According to r2SCAN, a (10-1) slab of Cd15Mg8S24Sr in P1 has a γ_surf of 0.49 J m⁻².
At the r2SCAN level, a (151) slab of In2NiSn4Y2 in Cmmm (non-spin-polarized) shows a γ_surf of 0.92 J m⁻².
According to r2SCAN+rVV10, a (20-1) slab of O56SbSe7Te16 in Cm has a γ_surf of 0.38 J m⁻².
At the r2SCAN+rVV10 level, a (010) slab of Hg2Se3Zn in Cc shows a γ_surf of 0.37 J m⁻².
At the r2SCAN level, a (10-12) slab of Pb3Y5 in P63/mcm shows a γ_surf of 0.98 J m⁻².
According to r2SCAN+rVV10, a (011) slab of Br3Eu in Cmcm (remark: perhaps lowered by a distortion) has a γ_surf of 0.24 J m⁻².
According to r2SCAN, a (001) slab of N4O3Si3Y2 in P-421m (remark: may be polar) has a γ_surf of 3.15 J m⁻².
At the r2SCAN+rVV10 level, a (015) slab of NThY2 in Immm (remark: perhaps lowered by a distortion) shows a γ_surf of 1.13 J m⁻².
At the r2SCAN level, the (032) surface of W11Al4 in P-1 shows a γ_surf of 2.73 J m⁻².
According to r2SCAN, a (110) slab of GaMnV6 in Pm-3 has a γ_surf of 2.76 J m⁻².
According to r2SCAN+rVV10, a (1-11) slab of Cs8Cu16MoSe32V7 in P1 has a γ_surf of 0.23 J m⁻².
According to r2SCAN, a (012) slab of N2WY in Pnma has a γ_surf of 1.80 J m⁻².